First-principles data

r2SCAN meta-GGA run on tetragonal FeAlSi [I4mm, No. 107] finished: shear modulus = 105 GPa, Young's modulus = 259 GPa
r2SCAN meta-GGA run on tetragonal ThMgAsN [P4/nmm, No. 129] finished: shear modulus = 42 GPa, Young's modulus = 106 GPa